Simulation summary

hexagonal Au2AgSn intermetallic [P-6m2], substitutional Bi on the Sn site, site fraction 1/8
functional: DFT-PBE
DOS within ~0.4 eV of EF: 0.446 states/eV per atom

trigonal Hf2CrCN2 [P3m1], neutral vacant Hf site (next to 3 C and 3 N), simulation box of 24 atoms
functional: DFT-PBEsol
DOS within ~0.4 eV of EF: 0.365 states/eV per atom
electron spin polarization in an energy window around EF: 27.81 %
net spin magnetic moment per cell: 3.559 μB
highest spin magnetic moment among all atomic sites: 1.890 μB

TaMoSe4, sheet
functional: DFT (LDA)
DOS within ~0.4 eV of EF: 0.568 states/eV per atom

trigonal WNbSe2Te2 [P3m1], substitutional In on the W site, site fraction 1/4
functional: DFT-r2SCAN
DOS within ~0.4 eV of EF: 0.654 states/eV per atom

Li2AuGa [F-43m], Pb substituting for Ga, 25% Pb
functional: DFT-PBE
DOS within ~0.4 eV of EF: 0.273 states/eV per atom

tetragonal yttrium nickel germanide YNi2Ge2 [I4/mmm], neutral interstitial H atom, simulation box of 25 atoms
functional: DFT (LDA)
DOS within ~0.4 eV of EF: 0.588 states/eV per atom

monoclinic titanium vanadium cobalt silicide TiVCo2Si2 [P21/m]
functional: DFT (LDA)
DOS within ~0.4 eV of EF: 0.739 states/eV per atom

tetragonal ruthenium cobalt nickel silicide RuCoNi2Si8 [P4/mmm]
functional: DFT-r2SCAN
DOS within ~0.4 eV of EF: 0.279 states/eV per atom